formula, space group, method, result
beta-magnesium chloride, P-3m1, r²SCAN+rVV10, electron effective mass m* 0.38 m_e
Ba2Pt4ZnSn3, P-4m2, r²SCAN, unscreened free-carrier plasma energy ħω_p 4.12 eV; smallest principal Drude plasma energy ħω_p 3.14 eV; lowest volume plasmon energy Ep 11.64 eV; quasi-static Q_LSPR (−ε1/ε2) at 633 nm 0.39; solar energy absorption of an opaque layer 40 %; daylight transmission at 10 nm thickness 34 %
Li2BiPaO6, R-3, r²SCAN, average volume per atom 12.5 Å³/atom
La2Zn6Ge3, P-62m, r²SCAN, solar energy absorption of an opaque layer 42 %; daylight transmission at 10 nm thickness 11 %; spectral width of the hyperbolic regime 0.00 eV; average interband contribution to Im(ε) in the 800–2500 nm range 24
BaTb2PdO5, P4/mbm, r²SCAN, ratio of bulk modulus to shear modulus 2.11; vl 5.34 km s⁻¹; sound velocity vT (shear mode) 2.88 km s⁻¹; Debye velocity 3.21 km s⁻¹; Debye characteristic temperature 397 K; minimum lattice thermal conductivity κ_min 1.1 W/m-K
β-cadmium uranate, -, r²SCAN+SOC, energy separation of the spin-split valence bands 0.00 meV; valence-band spin-splitting coefficient α 0.00 eV Å; magnitude of the conduction-band spin splitting 0.00 meV; SOC-induced spin-splitting parameter α (conduction band) 0.00 eV Å
Li2ZnFe(PO4)2, P21/m, r²SCAN+U, magnetic moment 0.00 μB/atom
LaCuGa2Al, I-4m2, r²SCAN, intensity reflection coefficient at 450 nm 52 %; intensity reflection coefficient at 550 nm 56 %; intensity reflection coefficient at 633 nm 52 %; intensity reflection coefficient at 650 nm 53 %